Calculated properties

low-density amorphous InGaZnO4 (5.24 g/cm³), O atom (bonded to 1 In and 2 Zn at 1.87 to 2.00 Å), melt-quench model no. 3, without defects
functional: DFT-r2SCAN
remark: such values missed their lab check; a learned potential made the glass
nuclear quadrupole coupling constant C_Q of ¹⁷O: 5.13 MHz
η (EFG): 0.64

a-InGaZnO (In:Ga:Zn = 1:3:2), O atom (bonded to 2 In, 1 Ga and 1 Zn; 3.31 Å from the defect) at interstitial H (charge -1; as a hydroxyl; nearest metals Ga at 2.4 Å, Ga at 2.4 Å, In at 2.6 Å, In at 2.6 Å and Ga at 3.0 Å)
functional: HSE06 on r2SCAN geometries
remark: such values missed their lab check; a learned potential made the glass; it may ionize in a larger cell; metals trap two of the electrons, and in HSE06 such forms are almost never as stable as charge +1
nuclear quadrupole coupling constant C_Q of ¹⁷O: 4.26 MHz

amorphous In-Ga-Zn oxide (In:Ga:Zn = 2:1:1), O atom (bonded to 2 In and 1 Zn; 3.90 Å from the defect) at an O vacancy (charge 0; the missing O was bonded to 2 In, 1 Ga and 1 Zn; nearest metals Ga at 1.7 Å, In at 2.0 Å, In at 2.2 Å, Zn at 2.2 Å and Zn at 3.1 Å)
functional: HSE06 on r2SCAN geometries
remark: such values missed their lab check; a learned potential made the glass; it may ionize in a larger cell
nuclear quadrupole coupling constant C_Q of ¹⁷O: 5.60 MHz

a-InGaZnO (In:Ga:Zn = 10:1:1), O atom (bonded to 4 In; to 3 In without the defect; 3.88 Å from the defect) at an O vacancy (charge +2; the missing O was bonded to 4 In; nearest metals In at 2.3 Å, In at 2.4 Å, In at 2.4 Å, In at 2.8 Å and In at 3.4 Å)
functional: LAK on r2SCAN geometries
remark: such values missed their lab check; a learned potential made the glass
nuclear quadrupole coupling constant C_Q of ¹⁷O: 2.95 MHz

gallium zinc oxide (amorphous, 2 Ga per 1 Zn), O atom (neighbours Ga at 1.84 Å (which has 4 O), Ga at 1.87 Å (5 O), Zn at 2.08 Å (4 O), Zn at 2.17 Å (5 O); 2.47 Å from the defect) at an O vacancy (charge +2; the missing O was bonded to 3 Ga; nearest metals Ga at 2.4 Å, Ga at 2.5 Å, Ga at 2.6 Å, Ga at 2.8 Å and Zn at 3.0 Å)
functional: HSE06 on r2SCAN geometries
remark: such values missed their lab check; a learned potential made the glass; includes a lasting rearrangement of the glass
nuclear quadrupole coupling constant C_Q of ¹⁷O: 3.32 MHz
η (EFG): 0.32

indium gallium oxide (amorphous, 1 In per 1 Ga), O atom (bonded to 2 In and 1 Ga; 2.26 Å from the defect) at interstitial H (charge -1; as a hydroxyl; nearest metals Ga at 2.4 Å, In at 2.6 Å, Ga at 2.9 Å, Ga at 3.0 Å and Ga at 3.1 Å)
functional: LAK on r2SCAN geometries
remark: such values missed their lab check; a learned potential made the glass; metals trap two of the electrons, and in HSE06 such forms are almost never as stable as charge +1; includes a lasting rearrangement of the glass
nuclear quadrupole coupling constant C_Q of ¹⁷O: 4.23 MHz

indium zinc oxide (amorphous, 5 In per 1 Zn), O atom (bonded to 3 In and 1 Zn; 3.55 Å from the defect) at an O vacancy holding two H (charge +2; as one H on metal and a hydroxyl; the missing O was bonded to 3 In; nearest metals In at 2.1 Å, In at 2.1 Å, In at 2.3 Å, In at 3.4 Å and In at 3.6 Å)
functional: DFT-r2SCAN
remark: such values missed their lab check; a learned potential made the glass; includes a lasting rearrangement of the glass
nuclear quadrupole coupling constant C_Q of ¹⁷O: -0.75 MHz
η (EFG): 0.81

indium zinc oxide (amorphous, 1 In per 3 Zn), O atom (bonded to 1 In and 4 Zn at 1.99 to 2.44 Å), melt-quench model no. 4, without defects
functional: HSE06 on r2SCAN geometries
remark: such values missed their lab check; a learned potential made the glass
nuclear quadrupole coupling constant C_Q of ¹⁷O: 2.71 MHz

amorphous In-Ga-Zn oxide (In:Ga:Zn = 4:2:3), O atom (bonded to 1 In and 2 Ga at 1.84 to 2.10 Å), defect-free, quenched sample 5
functional: r2SCAN with semicore states
remark: such values missed their lab check; a learned potential made the glass
nuclear quadrupole coupling constant C_Q of ¹⁷O: 4.93 MHz

a-InGaZnO (In:Ga:Zn = 1:3:6), O atom (bonded to 1 Ga and 2 Zn at 1.79 to 1.93 Å), melt-quench model no. 4, without defects
functional: DFT-r2SCAN
remark: such values missed their lab check; a learned potential made the glass; the sign means little, as η is near 1
nuclear quadrupole coupling constant C_Q of ¹⁷O: -4.59 MHz
η (EFG): 0.97

amorphous In-Ga-Zn oxide (In:Ga:Zn = 1:4:1), O atom (bonded to 1 In and 2 Ga; 2.58 Å from the defect) at an O vacancy (charge 0; the missing O was bonded to 1 In and 2 Ga; nearest metals In at 1.1 Å, Ga at 1.5 Å, Ga at 3.2 Å, Ga at 3.3 Å and Ga at 3.4 Å)
functional: HSE06 on r2SCAN geometries
remark: such values missed their lab check; a learned potential made the glass; includes a lasting rearrangement of the glass
nuclear quadrupole coupling constant C_Q of ¹⁷O: 3.54 MHz

a-InGaZnO (In:Ga:Zn = 5:1:3), O atom (bonded to 2 In and 1 Ga; to 3 In and 1 Zn without the defect; 1.88 Å from the defect) at interstitial H (charge -1; as a hydroxyl; nearest metals In at 2.5 Å, In at 2.6 Å, In at 2.6 Å, In at 2.7 Å and Zn at 3.4 Å)
functional: HSE06 on r2SCAN geometries
remark: such values missed their lab check; a learned potential made the glass; it may ionize in a larger cell; metals trap two of the electrons, and in HSE06 such forms are almost never as stable as charge +1; includes a lasting rearrangement of the glass
nuclear quadrupole coupling constant C_Q of ¹⁷O: 4.98 MHz